Within DFT-PBEsol, Ga4Ta3NbO16 [C2] is found to have an atomic volume of 10.6 Å³/atom.
Within DFT-PBEsol, PtSeTe [P3m1] is found to have an atomic volume of 21.8 Å³/atom.
Sc2RuCo [P4/mmm] was studied in PET-OMat-S (machine-learned potential), where its atomic volume equals 15.9 Å³/atom.
Ca8Mg2Rh [C2/m] was studied in DFT (r2SCAN), where its atomic volume equals 33.9 Å³/atom.